Q: What does r2SCAN-D4//ωB97X-D3(BJ) give for the gas-phase dissociative ionization e⁻ + ZnCp2 → ZnCp⁺ + Cp + 2 e⁻ (remark: not checked against measurements)?
A: The 0 K thermochemical threshold energy is 10.12 eV.

Task: estimate the r2SCAN-D4//ωB97X-D3(BJ) result for the gas-phase dissociative ionization e⁻ + Mo(NtBu)2H → Mo(NtBu)H + NtBu⁺ (rearranged) + 2 e⁻ (remark: not checked against measurements; the double hybrid and the other functionals disagree).
Answer: 0 K thermochemical threshold energy 10.67 eV

Q: What does ωB97M-V//ωB97X-D3(BJ) give for the gas-phase dissociative ionization e⁻ + W(CO)5(CNMe) → W(CO)4(CNMe) + CO⁺ + 2 e⁻ (CNMe: methyl isocyanide) (remark: not checked against measurements)?
A: The 0 K thermochemical threshold energy is 16.09 eV.

Q: What does PBE0-D3(BJ)//ωB97X-D3(BJ) give for the BCl⁻ + H$_{2}$O channel of dissociative attachment to BCl(OH$_{2}$) in the gas phase (remark: not checked against measurements)?
A: The 0 K thermochemical threshold energy is 0.02 eV.